Simulation summary

At the r2SCAN level, an O atom (bonded to 1 Ga and 2 Zn; 3.16 Å from the defect) at interstitial H (charge +1; as a hydroxyl; nearest metals Zn at 2.4 Å, Zn at 2.4 Å, In at 2.6 Å, Zn at 2.7 Å and In at 2.9 Å) in amorphous InGaZnO4 (cooled at 3 K/ps) (remark: such values missed their lab check; a learned potential made the glass) shows an oxygen-17 quadrupolar coupling C_Q of 5.51 MHz and a quadrupolar asymmetry parameter η_Q of 0.29.
According to HSE06 on r2SCAN geometries, an O atom (bonded to 3 Ga; 3.50 Å from the defect) at interstitial H (charge +1; as a hydroxyl; nearest metals Ga at 2.4 Å, Zn at 2.5 Å, Ga at 2.7 Å, Ga at 2.8 Å and Zn at 2.8 Å) in a-GaZnO (Ga:Zn = 2:1) (remark: such values missed their lab check; a learned potential made the glass) has an oxygen-17 quadrupolar coupling C_Q of 5.63 MHz.
According to r2SCAN with semicore states, an O atom (bonded to 3 Ga at 1.83 to 2.00 Å) in amorphous Ga-Zn oxide (Ga:Zn = 5:1) (defect-free, quenched sample 1) (remark: such values missed their lab check; a learned potential made the glass) has an oxygen-17 quadrupolar coupling C_Q of 3.73 MHz.
At the LAK on r2SCAN geometries level, an O atom (neighbours Zn at 1.91 Å (which has 4 O), In at 2.04 Å (5 O), In at 2.10 Å (5 O); 3.45 Å from the defect) at an O vacancy holding one H (charge -1; as H on metal; the missing O was bonded to 2 In and 1 Ga; nearest metals Ga at 2.0 Å, In at 2.7 Å, In at 3.0 Å, In at 3.1 Å and In at 3.4 Å) in In-Ga-Zn oxide (amorphous, 10:1:1 metal atomic ratio) (remark: such values missed their lab check; a learned potential made the glass; it may ionize in a larger cell; metals trap two of the electrons, and in HSE06 such forms are almost never as stable as charge +1; includes a lasting rearrangement of the glass) shows an oxygen-17 quadrupolar coupling C_Q of 4.75 MHz and a quadrupolar asymmetry parameter η_Q of 0.52.
At the LAK on r2SCAN geometries level, an O atom (neighbours Ga at 1.86 Å (which has 4 O), Ga at 1.92 Å (5 O), In at 2.08 Å (6 O); 2.45 Å from the defect) at interstitial H (charge -1; as H on metal; nearest metals Zn at 1.7 Å, Ga at 1.9 Å, Ga at 2.5 Å, Ga at 2.8 Å and Zn at 3.1 Å) in amorphous In-Ga-Zn oxide (In:Ga:Zn = 1:2:1) (remark: such values missed their lab check; a learned potential made the glass; usually not the lowest form at this charge; includes a lasting rearrangement of the glass) shows an oxygen-17 quadrupolar coupling C_Q of 4.07 MHz and a quadrupolar asymmetry parameter η_Q of 0.70.
At the r2SCAN level, an O atom (bonded to 4 In at 2.15 to 2.45 Å) in a-InZnO (In:Zn = 1:1) (sample 2, generated by quenching, no defect introduced) (remark: such values missed their lab check; a learned potential made the glass) shows an oxygen-17 quadrupolar coupling C_Q of 1.70 MHz and a quadrupolar asymmetry parameter η_Q of 0.84.
At the LAK on r2SCAN geometries level, an O atom (bonded to 1 Ga and 2 Zn; to 2 In, 1 Ga and 1 Zn without the defect; 2.79 Å from the defect) at an O vacancy (charge +2; the missing O was bonded to 1 In, 1 Ga and 1 Zn; nearest metals Zn at 2.4 Å, Ga at 2.7 Å, In at 2.8 Å, Zn at 3.2 Å and Zn at 3.3 Å) in In-Ga-Zn oxide (amorphous, 5:1:6 metal atomic ratio) (remark: such values missed their lab check; a learned potential made the glass) shows an oxygen-17 quadrupolar coupling C_Q of 3.80 MHz.
At the r2SCAN level, an O atom (bonded to 3 In and 1 Zn at 1.98 to 2.19 Å) in amorphous In-Ga-Zn oxide (In:Ga:Zn = 4:2:3) (defect-free, quenched sample 4) (remark: such values missed their lab check; a learned potential made the glass) shows an oxygen-17 quadrupolar coupling C_Q of -2.78 MHz and a quadrupolar asymmetry parameter η_Q of 0.04.
According to r2SCAN with semicore states, an O atom (bonded to 1 In and 3 Zn at 1.96 to 2.22 Å) in a-InZnO (In:Zn = 1:5) (sample 1, generated by quenching, no defect introduced) (remark: such values missed their lab check; a learned potential made the glass) has an oxygen-17 quadrupolar coupling C_Q of 1.33 MHz.
At the LAK on r2SCAN geometries level, an O atom (bonded to 3 In; to 3 In and 1 Ga without the defect; 3.22 Å from the defect) at interstitial H (charge -1; as a hydroxyl; nearest metals Ga at 2.5 Å, In at 2.6 Å, Ga at 2.7 Å, In at 2.7 Å and In at 3.5 Å) in amorphous In-Ga oxide (In:Ga = 1:2) (remark: such values missed their lab check; a learned potential made the glass; metals trap two of the electrons, and in HSE06 such forms are almost never as stable as charge +1; includes a lasting rearrangement of the glass) shows an oxygen-17 quadrupolar coupling C_Q of 2.97 MHz.
At the LAK on r2SCAN geometries level, an O atom (bonded to 1 In, 1 Ga and 1 Zn; 2.44 Å from the defect) at interstitial H (charge +1; as a hydroxyl; nearest metals Zn at 2.3 Å, In at 2.6 Å, In at 2.7 Å, In at 2.9 Å and In at 2.9 Å) in In-Ga-Zn oxide (amorphous, 2:1:1 metal atomic ratio) (remark: such values missed their lab check; a learned potential made the glass) shows an oxygen-17 quadrupolar coupling C_Q of 4.75 MHz.
According to LAK on r2SCAN geometries, an O atom (bonded to 2 In and 1 Zn; 3.58 Å from the defect) at interstitial H (charge -1; as H on metal; nearest metals In at 1.8 Å, In at 1.9 Å, Zn at 2.9 Å, In at 3.0 Å and Zn at 3.4 Å) in a-InZnO (In:Zn = 2:1) (remark: such values missed their lab check; a learned potential made the glass; usually not the lowest form at this charge) has an oxygen-17 quadrupolar coupling C_Q of 4.80 MHz.
At the r2SCAN level, an O atom (bonded to 1 Ga and 2 Zn; 2.79 Å from the defect) at an O vacancy (charge 0; the missing O was bonded to 2 In and 2 Zn; nearest metals Zn at 1.7 Å, In at 1.7 Å, In at 2.3 Å, Zn at 3.0 Å and Ga at 3.5 Å) in In-Ga-Zn oxide (amorphous, 1:1:2 metal atomic ratio) (remark: such values missed their lab check; a learned potential made the glass; the structure isn't a minimum in HSE06) shows an oxygen-17 quadrupolar coupling C_Q of 4.68 MHz and a quadrupolar asymmetry parameter η_Q of 0.68.
At the HSE06 on r2SCAN geometries level, an O atom (bonded to 3 In; 3.28 Å from the defect) at an O vacancy (charge 0; the missing O was bonded to 3 In; nearest metals In at 1.8 Å, In at 1.8 Å, In at 2.5 Å, In at 3.4 Å and In at 3.7 Å) in amorphous In2O3 (remark: such values missed their lab check; a learned potential made the glass) shows an oxygen-17 quadrupolar coupling C_Q of 4.49 MHz.
At the r2SCAN level, an O atom (bonded to 1 In, 2 Ga and 1 Zn; to 2 Ga and 1 Zn without the defect; 3.49 Å from the defect) at an O vacancy (charge +2; the missing O was bonded to 2 In, 1 Ga and 1 Zn; nearest metals Zn at 2.5 Å, In at 2.8 Å, Ga at 2.8 Å, In at 3.3 Å and In at 3.5 Å) in In-Ga-Zn oxide (amorphous, 3:2:1 metal atomic ratio) (remark: such values missed their lab check; a learned potential made the glass; includes a lasting rearrangement of the glass) shows an oxygen-17 quadrupolar coupling C_Q of 1.35 MHz and a quadrupolar asymmetry parameter η_Q of 0.85.
At the r2SCAN level, an O atom (bonded to 3 Ga; 2.84 Å from the defect) at an O vacancy holding one H (charge -1; as H on metal; the missing O was bonded to 4 Ga; nearest metals Ga at 1.2 Å, Ga at 1.5 Å, Ga at 3.2 Å, Ga at 3.4 Å and Ga at 3.4 Å) in amorphous Ga2O3 (remark: such values missed their lab check; a learned potential made the glass; metals trap two of the electrons, and in HSE06 such forms are almost never as stable as charge +1) shows an oxygen-17 quadrupolar coupling C_Q of 5.68 MHz and a quadrupolar asymmetry parameter η_Q of 0.30.